| Crystal | Space group | Case | Theory | Remark | Result | experiment |
|---|---|---|---|---|---|---|
| ZrTi6Sn4 | C2/m | Al substituting for Sn (12-fold site), 1 in 12 | HSE06 hybrid DFT | - | DOS within ~0.4 eV of EF 0.704 states/eV per atom | - |
| PdZn₃ | I4/mmm | - | PET-OMat-S (machine-learned potential) | - | formation energy from the elements -0.4 eV atom⁻¹ | - |
| Cl₆CsInV(112̄0) slab | P312 | 6.5 Å film | PBEsol+DMFT | not the ground state | maximum long-time d-shell magnetic moment in the paramagnetic phase 2.951 Bohr magnetons; largest equal-time local magnetic moment of any d shell 3.028 Bohr magnetons | - |
| AgCoRu₂(112̄0) slab | P3m1 | 6.7 Å film | DFT (PBEsol) | - | vacuum work function 4.5 eV | - |
| NbRh(101) slab | P4/mmm | 9.1 Å film | TM | - | DOS within ~0.2 eV of EF 0.968 states/eV per atom | - |
| wolframite-type gallium tantalate | P2/c | Ni incorporated on the Ga sublattice, 12.5% Ni | r²SCAN+rVV10 | - | total spin magnetic moment of the cell 3 Bohr magnetons; maximum atom-resolved spin moment 2.020 Bohr magnetons | - |
| Ba2CuP2O8 | - | (001) film, about 13 Å thick, with S for the outermost O | HSE06 hybrid DFT | - | maximum atom-resolved spin moment 0.764 Bohr magnetons | - |
| orthorhombic lithium thioindate(100) slab | - | 13.8 Å film | DFT (PBEsol) | - | theoretical band gap 1.7 eV | bulk LiInS2 (Pna21): band gap 3.6 eV |
| barium thiosilicate | P2₁/m | - | r2SCAN meta-GGA | - | formation energy from the elements -1.9 eV atom⁻¹ | - |
| AlCZr₃ | Cmcm | neutral C interstitial, 30-atom cell | optB88-vdW | - | DOS within ~0.4 eV of EF 0.660 states/eV per atom | - |
| AgBaO₂ | P4/mmm | neutral Ag-on-Ba antisite defect, 32-atom cell | DFT (PBEsol) | - | DOS within ~0.4 eV of EF 0.477 states/eV per atom | - |
| TiZnZr₄(100) slab | Cmmm | 10.8 Å film | DFT (PBEsol) | - | DOS within ~0.2 eV of EF 1.496 states/eV per atom | - |